First-principles data

The (001) surface of Tb₂W₂Ge₂C [No. 12] was studied in RPBE, where its adsorption energy of H by RPBE equals -0.62 eV, its adsorption energy of N by RPBE equals -0.29 eV and its adsorption energy of H less that of N by RPBE equals -0.33 eV.

The (210) surface of ZrRuP (zirconium ruthenium phosphide) [No. 62] was studied in RPBE, where its adsorption energy of H by RPBE equals -0.66 eV, its adsorption energy of OH by RPBE equals -1.09 eV and its adsorption energy of H less that of OH by RPBE equals 0.42 eV.

Within RPBE, the (0001) surface of ThUAl₆ [No. 187] is found to have an adsorption energy of H by RPBE of -0.33 eV.

Within RPBE, the (10-11) surface of BaIr3B2 [P6/mmm] is found to have an adsorption energy of H by RPBE of -0.65 eV.

The (0001) surface of Ru₂IrP₂ [No. 164] was studied in RPBE, where its adsorption energy of H by RPBE equals -0.32 eV, its adsorption energy of S by RPBE equals -0.79 eV and its adsorption energy of H less that of S by RPBE equals 0.46 eV.

Within RPBE, the (100) surface of pyrite-type PtBi2 [Pa-3] is found to have an adsorption energy of H by RPBE of 0.17 eV.